[HSEsol] Bi2ScZr3La4Sb2 (#5): volume = 28 Å³/atom
[PBEsol] ordered Cs0.5K0.5AgF3 (#97): volume = 17 Å³/atom